CaSnAs (space group P4/nmm); r2SCAN+rVV10; main component Vzz of the EFG tensor at As: 18.7 ×10²¹ V/m²; ηQ(As): 0.00; size of the As NMR quadrupolar coupling CQ: 140 MHz; highest As NQR frequency: 70.2 MHz
ScCu2Ga3 (space group Immm); r2SCAN; main component Vzz of the EFG tensor at Sc: 2.51 ×10²¹ V/m²; ηQ(Sc): 0.13; size of the Sc NMR quadrupolar coupling CQ: 13.4 MHz; highest Sc NQR frequency: 2.86 MHz
Fr2AgCmBr6 (space group Fm-3m); r2SCAN+rVV10; main component Vzz of the EFG tensor at Fr: 0.00 ×10²¹ V/m²; main component Vzz of the EFG tensor at Ag: 0.00 ×10²¹ V/m²; Vzz at the Cm site: 0.00 ×10²¹ V/m²; main component Vzz of the EFG tensor at Br: 12.5 ×10²¹ V/m²; ηQ(Br): 0.00; size of the Br NMR quadrupolar coupling CQ: 93.1 MHz
Mg3AuZn2 (space group Cmmm); r2SCAN; main component Vzz of the EFG tensor at Zn: -0.18 ×10²¹ V/m²; ηQ(Zn): 0.74; size of the Zn NMR quadrupolar coupling CQ: 0.518 MHz; highest Zn NQR frequency: 0.143 MHz
VOF (vanadium(III) oxyfluoride) (space group P21/c); r2SCAN+U; main component Vzz of the EFG tensor at V: 3.16 ×10²¹ V/m²; ηQ(V): 0.42; size of the V NMR quadrupolar coupling CQ: 3.98 MHz; highest V NQR frequency: 0.837 MHz; main component Vzz of the EFG tensor at O: -1.59 ×10²¹ V/m²; ηQ(O): 0.81
RbH2PO2 (rubidium phosphinate) (space group Pnma); r2SCAN; main component Vzz of the EFG tensor at O: 7.18 ×10²¹ V/m²; ηQ(O): 0.20; size of the O NMR quadrupolar coupling CQ: 4.45 MHz; highest O NQR frequency: 1.32 MHz
AgMn5I12 (space group C2/m); r2SCAN+U+rVV10; main component Vzz of the EFG tensor at Ag: 2.34 ×10²¹ V/m²; ηQ(Ag): 0.03
SrMoNiP2 (space group I-4m2); r2SCAN; main component Vzz of the EFG tensor at Sr: -3.97 ×10²¹ V/m²; ηQ(Sr): 0.00; size of the Sr NMR quadrupolar coupling CQ: 29.3 MHz; highest Sr NQR frequency: 4.88 MHz; main component Vzz of the EFG tensor at Mo: 3.63 ×10²¹ V/m²; ηQ(Mo): 0.00
Re2Co21B6 (space group Fm-3m); r2SCAN; main component Vzz of the EFG tensor at Re: 0.00 ×10²¹ V/m²; main component Vzz of the EFG tensor at B: 0.38 ×10²¹ V/m²; ηQ(B): 0.00; size of the B NMR quadrupolar coupling CQ: 0.371 MHz; highest B NQR frequency: 0.185 MHz
C10H10FN2O2V (space group C2/c); r2SCAN+rVV10; main component Vzz of the EFG tensor at F: 6.25 ×10²¹ V/m²; ηQ(F): 0.14
YZrFe8B2 (space group P6/mmm); r2SCAN; main component Vzz of the EFG tensor at B: -0.80 ×10²¹ V/m²; ηQ(B): 0.00; size of the B NMR quadrupolar coupling CQ: 0.787 MHz; highest B NQR frequency: 0.393 MHz
K2(H6TeO6)(SeO4) (potassium selenate tellurate) (space group C2/c); r2SCAN; main component Vzz of the EFG tensor at K: 0.95 ×10²¹ V/m²; ηQ(K): 0.37; size of the K NMR quadrupolar coupling CQ: 1.38 MHz; highest K NQR frequency: 0.707 MHz; main component Vzz of the EFG tensor at Te: -1.85 ×10²¹ V/m²; ηQ(Te): 0.93
CuC10N2H8I2Cl2 (space group P-1); r2SCAN+rVV10; main component Vzz of the EFG tensor at N: -5.36 ×10²¹ V/m²; ηQ(N): 0.11; size of the N NMR quadrupolar coupling CQ: 2.65 MHz; highest N NQR frequency: 2.06 MHz; main component Vzz of the EFG tensor at Cu: -6.83 ×10²¹ V/m²; ηQ(Cu): 0.01
BaAgZnF7 (space group P21/c); r2SCAN; main component Vzz of the EFG tensor at Zn: -4.17 ×10²¹ V/m²; ηQ(Zn): 0.19; size of the Zn NMR quadrupolar coupling CQ: 12.3 MHz; highest Zn NQR frequency: 3.66 MHz
Ni9Ge2Si (space group P4/mmm); r2SCAN; main component Vzz of the EFG tensor at Ge: 0.54 ×10²¹ V/m²; ηQ(Ge): 0.00; size of the Ge NMR quadrupolar coupling CQ: 2.55 MHz; highest Ge NQR frequency: 0.424 MHz; main component Vzz of the EFG tensor at Si: -0.36 ×10²¹ V/m²; ηQ(Si): 0.00
SrCo4In2Ge4 (space group I-42m); r2SCAN; main component Vzz of the EFG tensor at Sr: -0.97 ×10²¹ V/m²; ηQ(Sr): 0.00; size of the Sr NMR quadrupolar coupling CQ: 7.18 MHz; highest Sr NQR frequency: 1.20 MHz; main component Vzz of the EFG tensor at Co: -4.06 ×10²¹ V/m²; ηQ(Co): 0.01
Sr2Au3Sn (space group Pmm2); r2SCAN; main component Vzz of the EFG tensor at Sn: 20.2 ×10²¹ V/m²; ηQ(Sn): 0.30
SNAS (Sr3Al3NbSi2O14); r2SCAN; main component Vzz of the EFG tensor at Sr: 3.71 ×10²¹ V/m²; ηQ(Sr): 0.07; size of the Sr NMR quadrupolar coupling CQ: 27.4 MHz; highest Sr NQR frequency: 4.56 MHz; main component Vzz of the EFG tensor at Al: -2.21 ×10²¹ V/m²; ηQ(Al): 0.05
Ti3CuO (space group Cmcm); r2SCAN; main component Vzz of the EFG tensor at Cu: 5.01 ×10²¹ V/m²; ηQ(Cu): 0.63; size of the Cu NMR quadrupolar coupling CQ: 26.6 MHz; highest Cu NQR frequency: 14.2 MHz; main component Vzz of the EFG tensor at O: -0.88 ×10²¹ V/m²; ηQ(O): 0.69
RbHg3F9 (space group P6/mmm); r2SCAN; main component Vzz of the EFG tensor at Rb: 1.35 ×10²¹ V/m²; ηQ(Rb): 0.00; size of the Rb NMR quadrupolar coupling CQ: 4.37 MHz; highest Rb NQR frequency: 2.19 MHz
TiNbNi2Si4 (space group P4mm); r2SCAN; main component Vzz of the EFG tensor at Ti: -1.63 ×10²¹ V/m²; ηQ(Ti): 0.00; size of the Ti NMR quadrupolar coupling CQ: 9.75 MHz; highest Ti NQR frequency: 2.09 MHz; main component Vzz of the EFG tensor at Nb: -3.25 ×10²¹ V/m²; ηQ(Nb): 0.00
C22H36N2O8S2 (space group P-1); r2SCAN+rVV10; main component Vzz of the EFG tensor at N: 1.84 ×10²¹ V/m²; ηQ(N): 0.10; size of the N NMR quadrupolar coupling CQ: 0.908 MHz; highest N NQR frequency: 0.703 MHz; main component Vzz of the EFG tensor at S: -1.25 ×10²¹ V/m²; ηQ(S): 0.24
Zr3Co8Zn (space group R3m); r2SCAN; main component Vzz of the EFG tensor at Zn: -0.26 ×10²¹ V/m²; ηQ(Zn): 0.00; size of the Zn NMR quadrupolar coupling CQ: 0.776 MHz; highest Zn NQR frequency: 0.233 MHz
CePdGa (space group Pnma); r2SCAN; main component Vzz of the EFG tensor at Pd: 15.1 ×10²¹ V/m²; ηQ(Pd): 0.03; size of the Pd NMR quadrupolar coupling CQ: 240 MHz; highest Pd NQR frequency: 72.1 MHz; main component Vzz of the EFG tensor at Ga: 5.35 ×10²¹ V/m²; ηQ(Ga): 0.55